Computed values

PBEsol predicts that NbIr₃ in P6₃/mmc (on the lattice of WIr3) has a softest optical mode frequency at q = 0 (negative if unstable) of 121.0 cm⁻¹.
HSE06 gives Co2C in Pnnm (+2.4% uniaxial strain along [100]) a DOS within ~0.2 eV of E_F of 0.486 states/eV per atom, a strain-induced change in total energy of 3.949 meV atom⁻¹ and an applied uniaxial stress (σ > 0 for tension) of 6.143 GPa.
BEEF-vdW gives Ba2HfZrO6 in Fm-3m (-1% biaxial strain in the (001) plane) a strain-induced change in total energy of 3.468 meV atom⁻¹ and an average of the two in-plane principal stresses (tension taken as positive) of -3.521 GPa.
r²SCAN predicts that Pt₂B in P6₃/mmc (+2.25% biaxial strain in the (0001) plane) has a V/N of 13 Å3/atom.
LDA gives Nb2WVC4 in P3m1 a DOS within ~0.2 eV of E_F of 0.728 states/eV per atom.
r²SCAN gives MoCu4 in I4/mmm a phonon contribution to the basal-plane electrical resistivity at 300 K of 6.280 micro-ohm cm, a c-axis electron-phonon resistivity at 300 K of 15.36 micro-ohm cm, an electron-phonon coupling constant λ of 0.327 and a conduction-electron mean free path at 300 K of 15.55 nm.
N12 predicts that Cs2SiCl5I in I4mm (remark: without LO-TO splitting) has a maximum zone-center phonon frequency (no LO-TO splitting) of 410 cm⁻¹.
r2SCAN50+SOC gives Hf₂PtS₆ in P3̄m1 (+2% uniaxial strain along [11-20], other dimensions held) a calculated E_g (direct) of 4.532 eV.
LDA gives InGa₆P₇ in Imm2 (+0.8% biaxial strain in the (001) plane) a calculated bandgap energy of 1.2 eV.
LDA gives Mg₄ZnO₅ in I4/m (+1.5% biaxial strain in the (100) plane, other dimensions held) a strain-induced change in total energy of 5.133 meV atom⁻¹ and an average of the two in-plane principal stresses (tension taken as positive) of 5.745 GPa.
LAK predicts that InAl2BAs4 in R3m (remark: doubtful: it includes the strain energy of another functional's geometry) has a formation energy of -0.2 eV atom⁻¹.
HSE06 gives W2Ta2Si7Ge in I4mm a calculated bandgap energy of 0.0 eV.